Computed values

Q: What does rev-vdW-DF2 give for the reaction Al(hfac)(CH3)* → Al(CH3)* + hfac* on Rh(211) (hfac: hexafluoroacetylacetonate) (remark: this method puts whole depositions too far uphill)?
A: The surface reaction energy ΔE, each adsorbate in its own cell is 0.70 eV.

Q: What does HSE06 + Boltzmann transport with a constant mean free path give for orthorhombic Li7Sn2 (space group Cmmm, No. 65) (structure optimized with r2SCAN, axes chosen so that b > a > c) (remark: the same calculation in r2SCAN missed its lab check; so anisotropic that a polycrystal's value can lie far from the mean)?
A: The apparent carrier concentration from the magnitude of the mean Hall coefficient at 295 K is 0.468 ×10²² cm⁻³ and the μH/λ at 295 K (mean free path λ in nm) is 2.52 cm² V⁻¹ s⁻¹.

Q: What does transition-state theory on rev-vdW-DF2//r2SCAN+rVV10 give for the reaction [C2H3O2]* + Ru(tmm)(CO)3 → [C2H3O2]Ru(tmm)(CO)2* + CO (Ru(tmm)(CO)3 = tricarbonyl(trimethylenemethane)ruthenium) at a full inhibitor layer of acetic acid (bound by AcOH → C2H3O2* + ½ H2; 7.4 per nm²), less one molecule per cell, on clean (110) facet of W (10 Pa gas pressure, 1.48 nm² cell) (remark: not checked against measurements; a lower path may exist; an unconfirmed saddle; with estimated vibrations)?
A: The log10 of the forward rate constant from the adsorbed state (s⁻¹) at 250 °C is -10.5.

Task: estimate the DFT (LDA) result for polar orthorhombic (Pca21) ZrO2 with Lu on 6.25% of the cation sites and compensating vacancies on 1.56% of the O sites ((001) film at +2% biaxial strain, one quasi-random Zr30Lu2O63 cell, single domain, axis 1 the long one and 3 along the polarization as counted from fluorite) (remark: not checked against measurements).
Answer: elastic stiffness coefficient c11 (Voigt notation) 306 GPa, elastic stiffness coefficient c22 (Voigt notation) 360 GPa, elastic stiffness coefficient c33 (Voigt notation) 337 GPa, elastic stiffness coefficient c23 (Voigt notation) 115 GPa, elastic stiffness coefficient c13 (Voigt notation) 100 GPa and elastic stiffness coefficient c12 (Voigt notation) 108 GPa

Task: estimate the transition-state theory on r2SCAN+rVV10 result for the reaction MoCl5 → MoCl4* + Cl* at a full inhibitor layer of acetylacetone (enol) (bound by Hacac → C5H7O2* + ½ H2; 2.5 per nm²) on bare Ru(0001) (1.57 nm² cell, gas at 10 Pa) (remark: not checked against measurements; from a constrained structure, not a true saddle; the inhibitors move aside, over an unknown barrier; the rate leaves out the wait in a deeper state, so may be far too fast; the top may be a constrained point on the way into the layer; with estimated vibrations).
Answer: lg(k_rev/s⁻¹), T = 400 °C -4.9 and log10 of the fraction of impinging molecules that react at 400 °C 0.0

Q: What does transition-state theory on HSE06-D3(BJ)//r2SCAN+rVV10 give for the reaction O-H* + MoO2Cl2 → O-MoO2Cl* + HCl at a full inhibitor layer of (dimethylamino)trimethylsilane (bound by SiMe3(NMe2) + H* → SiC3H9* + C2H7N; 3.0 per nm²) on hydroxylated monoclinic ZrO2(-111) with 4.5 bridging OH nm⁻² (10 Pa gas pressure, 1.33 nm² cell) (remark: not checked against measurements; from a constrained structure, not a true saddle; the top may be a constrained point on the way into the layer; with estimated vibrations)?
A: The log10 of the forward rate constant from the adsorbed state (s⁻¹) at 400 °C is 3.8.

Q: What does PBE0-D3(BJ) give for gaseous B(allyl)Me2?
A: The smallest B-C interatomic distance, central atom to ligand is 1.566 angstrom, the largest B-C separation between central B and a ligand C is 3.669 angstrom, the IAO charge on the central B is 0.41 e and the QTAIM atomic charge q(B) at the central atom is 2.00 e.

Q: What does DFT-PBEsol give for polar orthorhombic (Pca21) Hf0.5Zr0.5O2 with Sc on 12.5% of the cation sites and compensating vacancies on 3.12% of the O sites ((111) layer strained biaxially by 0%, random alloy modelled by a single Hf14Zr14Sc4O62 SQS, no domain walls, long axis as 1 and polarization direction as 3, fluorite taken as the nonpolar reference) (remark: not checked against measurements)?
A: The elastic stiffness coefficient c44 (Voigt notation) is 64 GPa, the elastic stiffness coefficient c55 (Voigt notation) is 56 GPa and the elastic stiffness coefficient c66 (Voigt notation) is 86 GPa.

Q: What does PW6B95-D3(BJ)//ωB97X-D3(BJ) give for the reactant complex of the gas-phase abstraction Cu(iPr-amd) + H → Cu(CH3CH(CH2)NC(CH3)NCH(CH3)CH3) + H2 (doublet; iPr-amd: N,N'-diisopropylacetamidinate) (remark: not checked against measurements)?
A: The ΔH_298 with respect to the isolated reactants is -186.7 kJ mol⁻¹.

Task: estimate the transition-state theory on HSE06-D3(BJ)//r2SCAN+rVV10 with a CCSD(T) cluster correction result for the etch step (*N)2(*NH)Sn(NH2) + HF(g) + H2O(g) → (*N)2(*NH)SnF + H2O(g) + NH3(g) (HF replacing NH2, with H2O as the proton's relay; Sn in place of the reacting Si atom) on NH2/NH-terminated β-Si3N4(0001) (6.0 NH2/nm², 6.0 NH/nm²) (computational cell spanning 1.50 nm² in the surface plane) (remark: r2SCAN+rVV10 missed its lab check on barriers; the products lie above the transition state).
Answer: log10 of the rate constant of crossing the barrier in s⁻¹ (from an intermediate, 25 °C) 5.8, log10 of the rate constant of crossing the barrier in s⁻¹ (from an intermediate, 250 °C) 8.8 and log10 of the rate constant of crossing the barrier in s⁻¹ (from an intermediate, 600 °C) 10.3

Q: What does HSE06 at r2SCAN's lattice give for Al on Zr's site next to interstitial H in HfZrO4 (space group Pc) (polar orthorhombic phase, Hf and Zr in alternate (001) planes, charge 0, C1 symmetry, local vibrational mode: the 2nd highest of 2 found about its light atoms, a bend or wag of H across its bond to O) (remark: further local modes may be missing)?
A: The ω_harm is 1116 cm^-1.

Task: estimate the detailed balance with unit sticking on rev-vdW-DF2 result for H2 adsorbed on Al-terminated Al3Ti(110) (remark: this method missed its lab check on binding energies).
Answer: log10(k_des/s⁻¹) at 200 °C 11.3, log10(k_des/s⁻¹) at 300 °C 11.2 and log10(k_des/s⁻¹) at 400 °C 11.1

Q: What does harmonic transition-state theory on r2SCAN+rVV10//rev-vdW-DF2 give for CH3NH2(a) → CH3(a) + NH2(a), CoSi(100), Co/Si termination (remark: the same calculation in rev-vdW-DF2 missed its lab check on barriers; the energy of spin polarization is rev-vdW-DF2's; only an estimate, as no saddle converged; the slab's lower magnetic state isn't used)?
A: The 300 °C reverse rate constant per site at unit coverages, log10(k/s⁻¹) is -6.8.

Q: What does HSE06 on r2SCAN geometries give for a Ga atom (neighbours O at 1.88, 1.90, 1.90 and 1.99 Å; nearest metal Ga at 2.76 Å; 2.0 Å from the defect) at an O vacancy (charge +1; the missing O was bonded to 3 Ga; nearest metals Ga at 1.7 Å, Ga at 2.0 Å, Ga at 2.8 Å, Ga at 3.1 Å and Ga at 3.4 Å) in a-Ga2O3 (remark: a learned potential made the glass; it may ionize in a larger cell; this form is never the stable one in HSE06)?
A: The local s spin magnetization inside the PAW sphere is 0.060 electrons, the spin-up minus spin-down p occupancy of the atom's PAW sphere is 0.041 electrons and the d spin density integrated over the atom's PAW sphere is 0.013 electrons.

Task: estimate the optB88-vdW//rev-vdW-DF2 result for orthorhombic Pt5Al3 (space group Pbam, No. 55) (remark: not checked against measurements).
Answer: harmonic formation free energy at 200 °C -0.910 eV per atom, harmonic formation free energy at 300 °C -0.910 eV per atom and harmonic formation free energy at 400 °C -0.909 eV per atom

Task: estimate the PBEsol ΔSCF on HSE06 geometries result for an O atom (bonded to 1 H at 0.96 Å and 2 Hf at 2.09 to 2.11 Å; bonded to the added H; 0.3 Å into the monoclinic HfO2 from the interface) at interstitial H (charge +1; 0.4 Å into the amorphous SiO2 from the interface) in a stack of m-HfO2(001) on a-SiO2 (remark: atoms' shifts narrowly missed their lab check; one small model of the interface).
Answer: O 1s core-level shift relative to the mean binding energy inside the defect-free monoclinic HfO2 1.83 eV, initial-state binding-energy shift ΔE_init of O 1s w.r.t. the interior average of pristine monoclinic-phase HfO2 0.89 eV and O 1s core-level shift due to final-state effects, taking as reference the mean line inside the defect-free monoclinic HfO2 layer 0.94 eV

Q: What does r2SCAN+rVV10 give for SO2 adsorbed on the bare (0001) facet of Co (molecular adsorption, coverage 1.19 nm⁻²)?
A: The energy cost of deforming the surface to its adsorbed geometry is 0.21 eV, the molecular deformation energy on adsorption is 1.30 eV, the adsorbate-surface interaction energy E_int at the adsorbed geometry is -3.33 eV, the non-local dispersion part of the adsorption energy is -0.33 eV, the adsorption-induced change in zero-point energy is 0.01 eV and the highest harmonic wavenumber of the adsorbate is 925 cm^-1.

Q: What does DFT-r2SCAN give for an O atom (bonded to 1 In and 3 Zn at 1.97 to 2.26 Å) in In-Zn-O in the amorphous phase (In:Zn at. ratio 1:3) (defect-free, melt-quenched sample 1) (remark: such values missed their lab check; a learned potential made the glass)?
A: The NQCC C_Q for ¹⁷O is -3.25 MHz and the asymmetry parameter of the nuclear quadrupole interaction is 0.87.

Task: estimate the DD-PBE0 on HSE06 geometries result for interstitial O in MgO (space group Fm-3m) (charge +1, spin 1/2, about C2h symmetry, nucleus: Mg with 6 O at 1.94 to 2.17 Å, 1.95 Å from the atom with the most spin, mean of 4 alike).
Answer: ²⁵Mg NQCC -7.63 MHz and Voronoi spin population of the atom -0.002 electrons

Q: What does PBEsol at r2SCAN's lattice give for the hydrogen interstitial adjacent to the hydrogen interstitial in theta-alumina (charge 0, Cs symmetry, local vibrational mode: the 2nd highest of 5, mainly a rattling of the whole H2 molecule)?
A: The ω_harm is 1264 cm^-1.

Q: What does r2SCAN ΔSCF give for an In atom (with a share of the trapped electrons; neighbours O at 2.11, 2.13 and 2.21 Å; nearest metal Zn at 2.53 Å; 1.99 Å from the defect) at an O vacancy (charge 0; the missing O was bonded to 1 In and 2 Zn; nearest metals In at 2.0 Å, Zn at 2.2 Å, Zn at 2.6 Å, Ga at 3.1 Å and Ga at 3.3 Å) in InGaZnO4 in a low-density amorphous state at 4.75 g/cm³ (remark: not checked against measurements; a learned potential made the glass; includes a lasting rearrangement of the glass)?
A: The ΔEB(In 3d) with respect to the pristine-film In average is -0.30 eV.

Task: estimate the rev-vdW-DF2 result for an ordered monolayer of the thiol C4H10S (R-SH → RS* + ½ H2, R = butyl) on clean Mo(110) single-crystal surface (molecular coverage 4.09 nm⁻², 2 per periodic cell).
Answer: number of tail bonds in the gauche conformation 0 per cell, mean count of surface attachment bonds 3.5 per molecule and mean d(S_mol–Mo_surf) 2.52 angstrom

Task: estimate the rev-vdW-DF2//r2SCAN+rVV10 result for the reaction PH3(g) + H* → PH2* + H2(g) (exchange with a surface group; the two bonds swap partners) at a surface Ge atom next to Ge on (2×1) phase of H-covered Si(001) (cell cross-section 2.36 nm² parallel to the surface) (remark: not checked against measurements).
Answer: adsorption energy before reaction (negative if bound) -0.20 eV, overall reaction energy, from separated reactants to separated products -0.36 eV, E(adsorbed products) − E(separated reactants), before desorption -0.40 eV and E_des of the gaseous product 0.05 eV

Task: estimate the RPBE-D3//r2SCAN+rVV10 result for OH on the chlorinated monoclinic HfO2 (-111) surface (Cl: 2.3 terminal, 6.9 bridging per nm²) (molecular adsorption, coverage 0.76 nm⁻²) (remark: not checked against measurements; a bond of the surface opens).
Answer: E_slab+ads − E_slab − E_ads,free -1.80 eV

Q: What does DFT-r2SCAN give for an O atom (bonded to 1 Ga and 3 Zn; 3.84 Å from the defect) at an O vacancy holding one H (charge -1; as H on metal; the missing O was bonded to 1 Ga and 3 Zn; nearest metals Zn at 1.4 Å, Zn at 1.4 Å, Zn at 1.6 Å, Zn at 3.4 Å and Zn at 3.4 Å) in amorphous In-Ga-Zn-O (In:Ga:Zn = 1:3:6) (remark: such values missed their lab check; a learned potential made the glass; metals trap two of the electrons, and in HSE06 such forms are almost never as stable as charge +1)?
A: The NQCC C_Q for ¹⁷O is -2.95 MHz and the asymmetry parameter of the nuclear quadrupole interaction is 0.66.

Q: What does DFT-r2SCAN give for C occupying Si sites at the coincidence-lattice interface of B20-structured CoSi(001) against N-terminated TiN(111) (Γ = 1/1.15 atoms/nm², 6:15 interface supercell, twisted by 0°, TiN lattice strained 1.5% and -2.4%) (remark: this method missed its lab check; an idealized interface, with no sites tried inside the TiN; may not be fully relaxed; the host has moments that may be an artifact; the interface was relaxed in a higher electronic state)?
A: The Rice-Wang embrittlement energy per solute atom, signed negative for embrittlers and positive for cohesion enhancers, solute ending up on the CoSi fracture surface is 0.66 eV and the change in ideal work of separation per unit area on solute segregation, solute remaining on the CoSi surface is 0.09 J/m2.

Q: What does scalar-relativistic LDA give for the isolated neutral N–As diatomic system (lowest-energy state found, classical scattering from the repulsive branch, as a function of c.m. collision energy) (remark: not checked against measurements)?
A: The σMT(E = 100 eV) is 2.36 Å², the σMT(E = 300 eV) is 1.35 Å², the σMT(E = 1000 eV) is 0.625 Å² and the σMT(E = 3000 eV) is 0.274 Å².

Q: What does r2SCAN+rVV10//rev-vdW-DF2 give for solid-phase Ga(C7H13N)Cl2H (with C7H13N given by the SMILES C1CN2CCC1CC2) (molecular crystal, space group Pbcm, 4 formula units per primitive cell) (remark: the same calculation in rev-vdW-DF2 missed its lab check on differences between like compounds)?
A: The electronic energy change on sublimation (no vibrational terms) is 113.9 kJ mol⁻¹ and the ΔH_subl at T = 298 K is 109.2 kJ mol⁻¹.

Task: estimate the r2SCAN+rVV10 result for monoclinic P21/c HfO2 with 3.12% cation-site Ca doping and 1.56% of O sites vacant for charge compensation (in-plane cell vectors of the polar phase's (001) plane scaled by -1% biaxial strain, own orientation of lowest energy, one special quasi-random Hf31CaO63 cell).
Answer: average Bader charge of Ca 1.57 e, average Bader charge of Hf 2.71 e and average Bader charge of O -1.36 e

Q: What does optB88-vdW//rev-vdW-DF2 give for the cleavage of cyclo[CH(SiH3)CHCHCHCH]* into C5H5* and SiH3* on the Si-terminated (10-11) facet of hexagonal-phase MoSi2 (remark: not checked against measurements)?
A: The surface reaction energy ΔE, each adsorbate in its own cell is -0.10 eV.

Task: estimate the r2SCAN+rVV10 result for the reaction HfCl4 → HfCl3* + Cl* on clean (111) facet of Ir (cell footprint 1.02 nm²).
Answer: Bader net atomic charge of the reacting Ir at the saddle point 0.06 e, Bader net atomic charge of the reacting Hf at the saddle point 2.24 e and Bader net atomic charge of the reacting Cl at the saddle point -0.42 e

Task: estimate the rev-vdW-DF2 result for HCN(ads) → CH(ads) + N(ads) on NiSi(111) with mixed Ni/Si termination (remark: not checked against measurements).
Answer: surface reaction energy ΔE, each adsorbate in its own cell 0.00 eV